compound & case & theory & remark & result \\
\hline
a-InGaZnO4 (cooling rate 270 K/ps) & O atom (bonded to 1 In and 3 Zn; 3.08 Å from the defect) at an O vacancy holding one H (charge +1; as H on metal; the missing O was bonded to 1 In and 2 Ga; nearest metals Ga at 1.8 Å, Ga at 2.0 Å, In at 2.5 Å, In at 3.2 Å and Zn at 3.2 Å) & r2SCAN & not checked against measurements; a learned potential made the glass; includes a lasting rearrangement of the glass; without the cell's charged background, about 0.2 eV higher per unit of positive charge; with the core hole its sign may differ & initial-state ΔBE(O 1s) vs. the O mean in the defect-free film 0.28 eV; initial-state chemical shift of the O 1s XPS binding energy from the same atom's defect-free value 0.47 eV \\
α-cristobalite SiO2(101) surface with 4.9 single silanol groups per nm² & Cl atom (in Cl4W; bonded to W; Cl-W 2.25 Å; one of 2 alike) of the adsorbed product of the step O-H* + WCl5 → O-WCl4* + HCl, at a coverage of 0.61/nm² & PBEsol ΔSCF on r²SCAN+rVV10 geometries & its lab check passed, but had no case like this; the product may have lower forms; less sure, as electrons probably drifted into a level that the hole pulls down & Cl 2p3/2 XPS binding energy referred to the vacuum level of the surface before adsorption and calibrated to a single measured peak 205.59 eV \\